Computed values

Compound & Symmetry & System & Theory & Remark & Result \\
\hline
Fe$_9$In$_2$GeC$_3$ & P-3m1 & - & RPBE & doubtful: it includes the strain energy of another functional's geometry & alloy formation enthalpy from the Pm-3m parent compounds Fe$_3$InC and Fe$_3$GeC 1.092 meV/atom \\
MnBi$_2$Te$_4$ & R-3m & freestanding sheet, layer number N = 1 & r2SCAN+rVV10 & - & electron affinity χ 3.96 eV \\
yttrium tetraboride(100) surface & P4/mbm & 3.5 Å thick film & DFT-LDA & - & mean nearest-neighbour distance 1.799 Å; geometric slab thickness excluding atomic radii 2.367 Å; shortest interatomic contact 1.524 Å \\
BiSbTe$_3$ & R3m & freestanding sheet, 3L & rev-vdW-DF2 & doubtful & ionization potential (IP) 5.00 eV \\
ordered W$_{0.5}$Mo$_{0.5}$S$_2$ & - & neutral molybdenum antisite on the tungsten site in a sheet, 36 atoms per supercell & DFT (PBE) & - & distance between the outermost atomic planes 3.133 Å; average outward movement of the atoms coordinating the defect site 0.000 Å; maximum displacement of a host atom from its unrelaxed position 0.005 Å \\
HfPtGe2 & Pmn21 & (100) surface, 5.7 Å film & BLYP & doubtful: it includes the strain energy of another functional's geometry & surface energy 0.74 J m⁻² \\
ordered W$_{0.8}$Mo$_{0.2}$(010) surface & Fmmm & 6.7 Å thick film & r2SCAN meta-GGA & - & electron work function 4.88 eV \\
Ge4H & - & sheet, with Br for the outermost H & DFT (PBE) & - & electron work function 5.44 eV \\